Calculated properties

low-density amorphous InGaZnO4 (5.53 g/cm³), H atom (neighbours Ga at 1.72 Å (which has 3 O), Ga at 1.72 Å (3 O), In at 2.43 Å (4 O); nearest O at 2.64 and 2.73 Å) at an O vacancy holding one H (charge +1; as H on metal; the missing O was bonded to 1 In and 2 Ga; nearest metals Ga at 1.8 Å, Ga at 1.8 Å, In at 2.2 Å, Zn at 3.4 Å and In at 3.4 Å)
functional: LAK on r²SCAN geometries
remark: such values missed their lab check, which had only other elements; a learned potential made the glass
²H QCC (C_Q): 0.078 MHz
EFG asymmetry parameter η: 0.34

gas-phase reaction CoCp(CO) + Si(OH)(NH2)3 → CoH(OSi(NH2)3)Cp(CO), second reactant: a molecular model of a silanol on nitride; surface modeled: silicon nitride
functional: PBE0-D3(BJ)//ωB97X-D3(BJ)
remark: not checked against measurements
activation enthalpy ΔH‡ at 298 K for the singlet pathway from isolated reactants: 101.2 kJ/mol

fcc Cu Σ27(115)[1-10] symmetric tilt grain boundary with a solute O atom, most stable interstitial site, one solute atom per 1.00 nm²
functional: DFT (r2SCAN)
remark: this method missed its lab check
segregation energy from interstitial solution in bulk copper (negative when the solute is bound): -0.80 eV

thermal ALD of TiAl on Al-terminated γ-TiAl(110) from Ti(N(CH3)2)3Cp, then AlH(CH3)2, doses: 10 Pa for 2 s then 100 Pa for 10 s, with 5 s purges
functional: a mean-field microkinetic model on optB88-vdW//rev-vdW-DF2 (worse than guessing on published processes)
remark: this model missed its lab check; the model has no sink for the precursor's carbon, so any that stays limits growth; no growth of TiAl, with solid TiC favoured; that may be false, as this functional puts deposition too far uphill; not yet steady
net Al GPC at 200 °C: 0.00 atoms/nm²
net Ti GPC at 200 °C: 0.00 atoms/nm²